| Compound | System | Functional | Remark | Result |
|---|---|---|---|---|
| the reaction SiH3N(CH3)2* → N(CH3)2* + SiH3* on Si-terminated tetragonal MoSi2(112) precovered with 2.4 (CH3)3CN per nm² | 1.65 nm² cell | harmonic transition-state theory on r2SCAN+rVV10//rev-vdW-DF2 | the same calculation in rev-vdW-DF2 missed its lab check on clean surfaces' barriers; DFT didn't follow the whole path; may be too fast, as any rise to the separated fragments isn't counted | log10 of the forward rate coefficient in s⁻¹ at 200 °C -2.0; log10 of the forward rate coefficient in s⁻¹ at 300 °C 0.0; log10 of the forward rate coefficient in s⁻¹ at 400 °C 1.5; log10(reaction probability per collision from the gas) at 300 °C, site blocking by the layer ignored -13.0 |
| m-ZrO₂ | interstitial Ni, charge state +2 | HSE06 (partly with r2SCAN force constants) + T-matrix | not checked against measurements; the defect's scattering is probably a little low; a charged defect's resonance can depend on the cell's size; the host's anharmonic force constants fit less well than usual | minimum resonant phonon-scattering frequency, sharp or broad, from the phase shifts δ(ω) 4.5 THz |
| isolated slab of 6 cation layers cleaved from bulk rutile TiO₂ (P42/mnm) along the (110) plane | 2×1 cell, bare, 1 Ta on Ti sites and 1 N on O sites per 38 Å² cell, dopants in the middle layers | PBEsol on r2SCAN+rVV10 geometries | not checked against measurements | solution energy (taking up monoclinic TaON and giving off rutile TiO2) 0.680 eV per Ta; absolute difference in vacuum-level step between the doped and undoped films 0.13 eV |
| bare RuAl(110) | ordered monolayer of the phosphonic acid C6H7O3P (R-PO(OH)2 → RPO3H* + ½ H2, R = phenyl), 3.99 molecules per nm², 2 per cell | rev-vdW-DF2 | not checked against measurements; r2SCAN+rVV10's magnetism here may be an artefact | grafting energy per molecule from the vapour onto the ungrafted surface (favourable when negative) -2.30 eV; energy change per unit area on reaction of the gas with the uncoated surface (negative if energy is released) -9.2 eV/nm²; substrate workfunction (WF) before SAM deposition 4.95 eV |
| B1 PbS | interstitial As | r2SCAN+rVV10 with HSE06 band edges | a lower state may be missing; a further charge may be stable; this method missed its lab check | lowest stable charge state q -1 e |
| clean rutile SnO₂ (110) surface | ordered monolayer of the carboxylic acid C7H5F9O2 (R-COOH → RCOO* + H*, R = 1H,1H,2H,2H-perfluorohexyl, H* on a surface anion), areal density 2.33 nm⁻², 1-molecule supercell | r2SCAN+rVV10 on rev-vdW-DF2 geometries | this kind of calculation missed its lab check; sensitive to the slab's thickness; such changes were mostly too negative | ΔΦ (vacuum level shift, no band bending) -0.87 eV |
| near-surface diffusion of Cl deeper into Si/Ti-terminated Ti₅Si₃(0001) | 2.1 Cl/nm², most stable site at depth ≤ 2.15 Å → most stable site at 2.15–4.3 Å depth | RPBE + harmonic transition-state theory on rescaled rev-vdW-DF2 geometries and vibrations | not checked against measurements; run without spin, though it may be magnetic | log₁₀ rate constant (s⁻¹) at 200 °C -17.2; log₁₀ rate constant (s⁻¹) at 300 °C -12.0; log₁₀ rate constant (s⁻¹) at 400 °C -8.3 |
| bare Si0.5Ge0.5(100), with buckled dimers (p(2×2)) | surface Ge atom (bonded to 3 Si, and to Al of the adsorbate; 0.4 Å below the adsorbate-free surface's top heavy atom) beside intact adsorbed AlCl3, coverage 0.82 per nm² | r2SCAN ΔSCF on r2SCAN+rVV10 geometries | its lab check passed, but had no case like this; one random arrangement of the alloy; a 3p hole stands in for the 3d one | Ge 3d5/2 BE (vs. E_vac of the adsorbate-free surface, one-point calibration to experiment) 33.82 eV; Ge 3d5/2 CLS relative to the substrate component -0.10 eV; Ge 3d5/2 initial-state shift vs. the substrate line -0.16 eV; final-state (screening) contribution to the Ge 3d5/2 binding energy shift from the substrate line 0.06 eV |
| CdTe | Ru-for-Cd substitution | DD-RSH-CAM | - | lowest stable charge state q -1 e |
| O vacancy with added NH near the Al₂O₃/Si(001) interface | 0.2 Å deep in a-Al₂O₃ from interface 1 (top (001) surface of Si) | HSE06 | one site in one model; the passivant doesn't stay bonded at the defect; its rebonding leaves an atom further out short of a bond; this method missed its lab check | isotropic Si-29 hyperfine coupling constant of the atom with the largest spin density, charge state -1 -378.8 MHz |
| amorphous In-Ga-Zn oxide (In:Ga:Zn = 3:2:1) | O atom (bonded to 3 Ga at 1.84 to 2.00 Å), defect-free, quenched sample 3 | LAK on r2SCAN geometries | such values missed their lab check; a learned potential made the glass | ¹⁷O NMR quadrupolar coupling parameter C_Q 5.22 MHz |
| non-crystalline In–Ga–Zn oxide with [In]:[Ga]:[Zn] = 3:1:1 | In atom (bonded to 5 O; 3.88 Å from the defect) at an O vacancy (charge +2; the missing O was bonded to 1 In and 2 Ga; nearest metals Ga at 2.1 Å, Ga at 2.2 Å, In at 2.8 Å, In at 3.4 Å and In at 3.5 Å) | r2SCAN | not checked against measurements; a learned potential made the glass; without the cell's charged background, about 0.2 eV higher per unit of positive charge; with the core hole its sign may differ | In 1s binding energy shift in the initial-state approximation, relative to the In mean in the pristine film -0.35 eV; change in the atom's initial-state In 1s binding energy on introducing the defect 0.02 eV |